Relaxed structures from a DFT study of a free-standing (111) film of 5 cation layers cut from polar orthorhombic (Pca21) Hf0.5Zr0.5O2; polar axis c, Hf and Zr in alternate planes, at -3% biaxial strain, bare, faces named by its polarization as cut

They can include metastable forms, forms that only their symmetry keeps from distorting, and reference structures, such as a clean host or a free molecule. Many lattices were held, and may come from another functional. Learned potentials proposed many of the starting structures, and made any amorphous part.

A film (10 Hf, 40 O and 10 Zr atoms), relaxed in r2SCAN+rVV10:
60
Lattice="6.9276 0 0 3.4352 6.1645 0 0 0 28" pbc="T T F"
O 8.478 3.707 6.99
O 4.95 3.759 7.026
O 3.233 0.413 7.134
O 6.779 0.407 7.142
Hf 3.267 2.641 7.907
Zr 6.744 2.595 7.911
Hf 4.983 5.644 7.892
Zr 8.44 5.667 7.88
O 4.993 1.667 8.491
O 1.548 1.719 8.624
O 3.221 4.499 8.793
O 6.743 4.498 8.767
O 4.996 5.806 9.988
O 8.435 5.862 10.024
O 3.329 2.429 10.22
O 6.678 2.427 10.201
Hf 6.722 4.64 10.834
Hf 5.004 1.534 10.944
Zr 1.544 1.563 10.9
Zr 3.267 4.621 10.881
O 8.441 3.721 11.433
O 5.019 3.784 11.611
O 3.25 0.329 11.795
O 6.773 0.355 11.793
O 5.011 1.686 13.024
O 1.548 1.754 13.06
O 3.199 4.421 13.281
O 6.799 4.433 13.337
Zr 3.292 0.467 13.908
Hf 6.748 0.495 13.868
Zr 5.001 3.596 13.971
Hf 8.467 3.55 14.06
O 4.967 5.754 14.464
O 8.488 5.823 14.675
O 3.313 2.35 14.872
O 6.711 2.319 14.869
O 8.477 3.687 16.117
O 5.013 3.772 16.119
O 3.208 0.259 16.34
O 6.845 0.274 16.419
Hf 3.289 2.501 16.951
Zr 6.744 2.479 16.994
Zr 8.461 5.623 17.028
Hf 5.008 5.546 17.128
O 4.994 1.586 17.459
O 1.591 1.654 17.782
O 3.261 4.334 17.948
O 6.778 4.372 17.95
O 8.491 5.79 19.148
O 5.019 5.686 19.191
O 6.657 2.267 19.342
O 3.386 2.281 19.434
Zr 1.537 1.479 19.967
Zr 3.319 4.509 20.047
Hf 6.734 4.547 20.039
Hf 5.03 1.32 20.275
O 8.46 3.592 20.724
O 5.055 3.632 20.863
O 3.366 0.222 21.01
O 6.767 0.282 21
